Simulation summary

With r2SCAN meta-GGA, we obtain for alpha-quartz SiO2 in P3221 (remark: doubtful: it includes the strain energy of another functional's geometry) an energy relative to the C2221 phase of -5.83 meV/atom.

With DFT (PBEsol), we obtain for anatase-type tin dioxide in I4_1/amd, no. 141 an energy relative to the C2221 phase of -378.0 meV/atom.

Calculations on gallium phosphate in I-4, no. 82 with DFT (PBEsol) (remark: doubtful: it includes the strain energy of another functional's geometry) yield an energy relative to the C2221 phase of -2.70 meV/atom.

Calculations on barium titanate in Amm2, no. 38 with rigid-ion Morse (force field) (remark: doubtful) yield an energy relative to the C2221 phase of -29.95 meV/atom.

With SevenNet-0+D3(BJ) (machine-learned potential), we obtain for α-cristobalite GeO2 in P41212 an energy relative to the C2221 phase of -35.98 meV/atom.

With DFT (PBE), we obtain for TaY3O7 in Cmme, no. 67 an energy relative to the C2221 phase of 277.2 meV/atom.

Calculations on water in P4_2nm, no. 102 with MACE-MPA-0+D3(BJ) (machine-learned potential) yield an energy relative to the C2221 phase of 26.03 meV/atom.